Calculated properties

## missing O atom with added F near the Al2O3-on-As-terminated-In0.5Ga0.5As(001) interface, located 1.8 Å into the amorphous Al2O3 film from interface 1, the upper As-terminated (001) In0.5Ga0.5As surface
r2SCAN meta-GGA results
remark: one site in one model; not checked against measurements
binding energy of F relative to a free F atom (positive if bound), charge state 0 before and after binding: 6.05 eV
binding energy of F relative to a free F atom (positive if bound), charge state -1 before and after binding: 6.71 eV
binding energy relative to an isolated F atom (positive if bound) with the Fermi level at the valence band maximum of In0.5Ga0.5As: 6.27 eV
fluorine binding energy referenced to the isolated atom (Fermi energy at the center of the In0.5Ga0.5As bandgap, positive if favorable): 6.17 eV
Eb vs. free F atom (EF = Ec of In0.5Ga0.5As, > 0 if bound): 6.08 eV

## wurtzite AlN (P63mc), W on Al's site, charge +2, 1 unpaired electron, no free-carrier scattering, 1e20 defects/cm³
PBEsol (partly with r2SCAN force constants) + T-matrix and Boltzmann transport results
remark: the same calculation in r2SCAN missed its lab check on dopants that give free carriers; the defect's scattering is probably a little low; leaves out scattering by the defect's spin or reorientation; from a small supercell, whose images affect the defect strongly; the force constants are rough; sensitive to a small gap between the defect's levels
mode-averaged phonon-defect scattering rate at ν = 2 THz: 37 ns⁻¹
mode-averaged phonon-defect scattering rate at ν = 3 THz: 390 ns⁻¹
mode-averaged phonon-defect scattering rate at ν = 4 THz: 200 ns⁻¹
mode-averaged phonon-defect scattering rate at ν = 6 THz: 100 ns⁻¹
mode-averaged phonon-defect scattering rate at ν = 8 THz: 120 ns⁻¹
mode-averaged phonon-defect scattering rate at ν = 12 THz: 160 ns⁻¹

## amorphous ternary oxide containing indium and zinc in a mole ratio of 1 to 5, Zn atom (bonded to 3 O; to 4 O without the defect; 1.73 Å from the defect) at an O vacancy (charge 0; the missing O was bonded to 4 Zn; nearest metals Zn at 1.6 Å, Zn at 1.7 Å, Zn at 1.8 Å, Zn at 2.0 Å and Zn at 3.4 Å)
r2SCAN meta-GGA results
remark: such values missed their lab check; a learned potential made the glass; the sign means little, as η is near 1
⁶⁷Zn C_Q: -16.1 MHz
ηQ: 0.90

## O-deficient site (V_O) with 2 F added, close to the a-La2O3/a-SiO2 interface, in the amorphous La2O3, 0.5 Å away from interface 1
HISS results
remark: one site in one model; a nearby site is lower; a lower state of another sort isn't counted; a lower structure may be missing; not checked against measurements
binding energy against dissociation into 2 free F atoms (positive = bound), at EF = EV of amorphous La2O3: 7.72 eV

## H atom adsorbed on Mo(321) at a (CH3)3CN precoverage of 3.0 nm⁻², cell cross-section 1.67 nm^2
rev-vdW-DF2 results
remark: this method missed its lab check on clean surfaces; the layer has a lower arrangement that the search missed; the search may have missed a lower arrangement of the layer; the clean surface's cell may differ in width
adsorption energy difference from the bare surface (positive if weaker): -0.09 eV

## Ru (P63/mmc), unsupported 2.99-nm-thick nanosheet with (0001) faces, made, 14-atomic-layer slab, ordered H adsorption on the top side at a coverage of 7.9 × 10¹⁴ atoms/cm²
RPBE on rescaled r2SCAN geometries results
DOS(EF) normalised by the number of atoms in the conductor: 1.01 states/(eV atom)

## ordered Hf0.5Zr0.5O2 (Pc), titanium-for-hafnium substitution neighboring a strontium-for-hafnium substitution, ordered phase of the alloy, minimum-energy defect configuration at each q
HSE06 hybrid DFT results
remark: the pair may not be bound; the supercell may bias an open shell's anisotropy; not checked against measurements
shift of the defect formation energy on -1.5% hydrostatic volume change, q = -4, Fermi level pinned at the valence band maximum: 411 meV
shift of the defect formation energy on +1.5% hydrostatic volume change, q = -4, Fermi level pinned at the valence band maximum: -393 meV
E_form(ε_biax = -2%) − E_form(ε_biax = 0), (001) plane, q = -4, EF = EV: 388 meV
ΔEf (q = -4, EF = E_VBM) at -1% strain under uniaxial stress along [100]: -8 meV
ΔEf (q = -4, EF = E_VBM) at +1% strain under uniaxial stress along [100]: -3 meV

## amorphous ternary oxide containing indium and gallium in a mole ratio of 2 to 1, O atom (neighbours In at 2.08 Å (which has 6 O), In at 2.11 Å (6 O), In at 2.13 Å (5 O); 2.84 Å from the defect) at an O vacancy holding one H (charge -1; as H on metal; the missing O was bonded to 2 In and 1 Ga; nearest metals In at 1.9 Å, In at 2.0 Å, Ga at 2.8 Å, In at 3.4 Å and In at 3.4 Å)
HSE06 on r2SCAN geometries results
remark: such values missed their lab check; a learned potential made the glass; it may ionize in a larger cell; metals trap two of the electrons, and in HSE06 such forms are almost never as stable as charge +1; includes a lasting rearrangement of the glass
oxygen-17 quadrupolar coupling C_Q: 5.31 MHz
ηQ: 0.36

## Si2N2O (Cmc21), cleavage on the (100) plane, sinoite structure, axes c < b < a, a cut that shares one atomic plane's atoms between the two sides, with O outermost on both sides
r2SCAN+rVV10 on r2SCAN geometries results
remark: not checked against measurements; this cut was chosen for its relaxed work, and a flat one may break fewer bonds
unrelaxed work of separation (both surfaces combined): 7.08 J m⁻²
critical stress σc for rigid cleavage, estimated at the r²SCAN peak-stress opening: 55.5 GPa

## 4H-SiC, sulfur-for-carbon substitution neighboring a germanium-for-silicon substitution, on the C h site and the Si h site, net spin polarization 1 μB in the +1 charge state and 0 μB in the 0 charge state
HISS results
remark: the pair isn't bound at some charges; this method missed its lab check
E(+/0) - E_VBM: 3.18 eV
E_CBM - E(+/0): 0.50 eV

## clean CaO(100), reaction Ca* + CH3OH(g) → Ca(OCH3)* + H* (on O) at a top Ca atom (originally bonded to 5 O), 1.37 nm^2 surface supercell
ωB97M-V//r2SCAN+rVV10 results
remark: not checked against measurements
ligand-uptake reaction energy: -1.04 eV

## short-circuited metal-ferroelectric-metal capacitor of P4mm KNbO3(001) with SrO-terminated SrMoO3(001) as the metal, 17 cation planes thick, ending in NbO2, cubic perovskite SrMoO3 strained to fit the film, started as one domain, polarity named as it started
r2SCAN+rVV10 results
remark: not checked against measurements
bulk-averaged out-of-plane polar cation–anion offset Δz_bulk: 0.14 angstrom

## α-cristobalite SiO2(101) surface with a single-silanol density of 4.9 nm⁻², reaction O-H* + FeCp2 → O-Fe(C5H5)* + CpH (first ligand exchange), periodic surface cell, 1.63 nm²
RPBE//r2SCAN+rVV10 results
remark: r2SCAN+rVV10 missed its lab check on barriers; a higher saddle may lie on the way; a spin crossing wasn't calculated; a structure isn't fully relaxed; its electronic state is in doubt; the path was followed in a higher electronic state
Ea from the adsorbed state: 2.58 eV
transition-state energy relative to the separated reactants: 2.80 eV
ΔE‡_rev (adsorbed products): 1.02 eV
effective energy barrier including the desorption step (largest climb from any state to any later state): 2.80 eV

## Al(CH3)2Cl adsorbed on Al-terminated RuAl(100) precovered with 1.9 chd per nm², 1.61 nm² cell, chd: 1,3-cyclohexadiene
RPBE//rev-vdW-DF2 results
remark: the same calculation in rev-vdW-DF2 missed its lab check on clean surfaces
adsorption energy E_ads (negative = bound): -0.48 eV

## amorphous ternary oxide containing indium and gallium in a mole ratio of 3 to 1, O atom (bonded to 3 In and 1 Ga; 3.97 Å from the defect) at interstitial H (charge +1; as a hydroxyl; nearest metals Ga at 2.5 Å, In at 2.5 Å, In at 2.6 Å, In at 2.6 Å and In at 3.1 Å)
LAK on r2SCAN geometries results
remark: such values missed their lab check; a learned potential made the glass
oxygen-17 quadrupolar coupling C_Q: 1.85 MHz

## amorphous ternary oxide containing indium and gallium in a mole ratio of 1 to 5, O atom (bonded to 4 Ga at 1.84 to 2.21 Å), quenched structure 8, no defects
HSE06 on r2SCAN geometries results
remark: such values missed their lab check; a learned potential made the glass
oxygen-17 quadrupolar coupling C_Q: -2.25 MHz

## otherwise clean GaAs(111)A-2×2, reaction AsH2C(CH3)3(g) + Cl* → AsHC(CH3)3* + HCl(g) (exchange with a surface group; the molecule's H atom bonds to the surface group's Cl atom, and the rest of the molecule stays on the surface) at a surface Ga atom, neighbouring As atom carrying H, lateral cell area 1.66 nm²
r2SCAN+rVV10 results
Bader charge on the reacting Ga atom in the transition state: 0.72 e
Bader charge on the reacting Cl atom in the transition state: -0.41 e
Bader charge on the reacting As atom in the transition state: 0.17 e
Bader charge on the reacting H atom in the transition state: 0.29 e

## Et2Zn on the bare (110) face of IrO2, undissociated, 0.83 molecules/nm²
r2SCAN+rVV10 results
remark: the thin slab distorts; at best metastable, as a reacted form is lower in r2SCAN+rVV10
net atoms-in-molecules (Bader) charge on the adsorbate: 0.40 e
change in surface work function due to the adsorbate: -0.79 eV

## galena (PbS) (Fm-3m), silver-for-lead substitution
DD-RSH-CAM + a hydrogenic model with r2SCAN's band mass results
remark: spin-orbit coupling matters here, and is left out; less sure for a partly filled d or f shell; this method missed its lab check
E(0/−) - E_VBM: 0.00 eV
E_CBM - E(0/−): 0.59 eV

## gas-phase dissociative ionization e⁻ + CoCp(CO)(py) → CoCp(CO) + pyridine⁺ + 2 e⁻, py: pyridine
B2GP-PLYP-D3(BJ)//ωB97X-D3(BJ) results
remark: not checked against measurements; a ground state's spin is unsure; spin-contaminated
thermochemical threshold at 0 K: 9.08 eV

## α-quartz GeO2, fluorine-for-oxygen substitution neighboring an aluminum-for-germanium substitution, charge -1, spin 1/2, about C1 symmetry, nucleus: O with 2 Ge at 1.73 to 1.79 Å, 1.79 Å from the atom with the most spin, the lower in isotropic coupling's size of 2 such
HSE06 hybrid DFT results
remark: this charge is never the stable one
p-projected spin magnetization within the atom's PAW sphere: 0.070 electrons

## wurtzite GaN, nitrogen self-interstitial neighboring an iron-for-gallium substitution, charge +2, spin 2, about C1 symmetry, nucleus: Ga with 4 N at 1.94 to 1.97 Å, 3.26 Å from the atom with the most spin
HSE06 hybrid DFT results
remark: may be spin-contaminated; the isotropic part lacks core polarization
Fermi contact term for ⁶⁹Ga: 6.64 MHz
axial hyperfine coupling constant b of ⁶⁹Ga (with A∥ = a + 2b): 1.45 MHz

## clean Nb(110) single-crystal surface, ordered monolayer of the thiol C8H18S (R-SH → RS* + ½ H2, R = octyl), areal density 5.21 nm⁻², 2-molecule supercell
rev-vdW-DF2 results
number of gauche defects in the chains: 0 per cell
average number of bonds anchoring the adsorbate to the surface: 3.5 per molecule
mean d(S_mol–Nb_surf): 2.53 angstrom

## zincite (ZnO), interstitial gold atom, at the global minimum of its migration energy profile
HSE06 hybrid DFT results
remark: a rival form or path lies close; not checked against measurements
lowest principal value of the elastic dipole tensor for q = +1, EF = E_VBM (positive = expansive): 18.5 eV
intermediate principal value of the elastic dipole tensor (positive = expansive) for charge state +1, Fermi level at the VBM: 18.9 eV
largest eigenvalue of the defect force-dipole tensor at charge +1, with the Fermi level at the valence band edge (positive when the defect expands the lattice): 24.2 eV

## monoclinic HfO2(-111) chlorinated to 2.3 terminal and 6.9 bridging Cl per nm², surface Hf atom (bonded to 4 O and 3 Cl, and to O of the adsorbate; 1.9 Å below the adsorbate-free surface's top heavy atom) beside intact adsorbed MeOH, at a coverage of 0.76/nm²
r2SCAN+rVV10 results
minimum bond distance r_min(Hf–O): 2.02 angstrom
distance from Hf to its farthest bonded O neighbor: 2.30 angstrom
minimum bond distance r_min(Hf–Cl): 2.57 angstrom
distance from Hf to its farthest bonded Cl neighbor: 2.68 angstrom
Hf–O(ads) bond length: 2.46 angstrom

## amorphous In-Mg-Zn-O (In:Mg:Zn = 3:1:2)
r2SCAN meta-GGA results
remark: a learned potential made the glass; not checked against measurements
share of Mg atoms that are 4-coordinate: 42 %
share of Mg atoms that are 5-coordinate: 46 %
share of Mg atoms that are 6-coordinate: 12 %

## H loss from adsorbed SiHCl3 to give SiCl3* and H* on the Co/Si termination of CoSi(100) after preadsorption of 3.4 CO/nm², cell cross-section 1.17 nm^2
optB88-vdW//rev-vdW-DF2 results
remark: the same calculation in rev-vdW-DF2 missed its lab check on clean surfaces' barriers; an earlier saddle may be higher
ETS relative to the gas-phase reactant: -0.89 eV

## clean Ni(111) single-crystal surface, ordered monolayer of the phosphonic acid C18H39O3P (R-PO(OH)2 → RPO3* + H2, R = octadecyl), areal density 3.21 nm⁻², 1-molecule supercell
rev-vdW-DF2 results
remark: this kind of calculation missed its lab check
adlayer thickness from the outermost atom of the uncoated surface to that of the adsorbates, disregarding hydrogen: 15.7 angstrom

## C-type Y2O3, copper-for-yttrium substitution, Y sublattice position coordinated by 6 O atoms, mean separation 2.28 Å, total spin magnetization 1 μB (charge state +1), 2 μB (charge state 0), metastable state of the +1 defect
r2SCAN meta-GGA results
remark: may be a broken-symmetry spin state; the host itself traps this carrier about as well; this method missed its lab check
E(+/0) - E_VBM: 0.22 eV
E_CBM - E(+/0): 4.46 eV

## clean Re(0001) single-crystal surface, ordered monolayer of the carboxylic acid C19H38O2 (R-COOH → RCOO* + ½ H2, R = octadecyl), areal density 4.36 nm⁻², 2-molecule supercell
rev-vdW-DF2 results
remark: this kind of calculation missed its lab check
adlayer thickness from the outermost atom of the uncoated surface to that of the adsorbates, disregarding hydrogen: 20.6 angstrom

## grain-boundary diffusion of Mn in the fcc Cu Σ5 (001) twist boundary
r2SCAN meta-GGA results
remark: this method missed its lab check
energy of substitutional Mn above the most favourable Mn configuration there: 0.00 eV
relative energy of the substitutional Mn–vacancy pair on Cu sites, referenced to the most stable Mn state there: 0.51 eV

## IrCl(CO)3* → Ir(CO)3* + Cl* on Si-terminated IrSi(011) (b < a < c) with 7.6 I nm⁻² preadsorbed, cell cross-section 1.57 nm^2
RPBE//rev-vdW-DF2 results
remark: the saddle has no imaginary mode on a rigid slab; the layer rearranges into a higher form than its reference, and a lower one may exist; the reactant is unbound in this method, so this means little
transition-state energy relative to the adsorbed reactant: 3.61 eV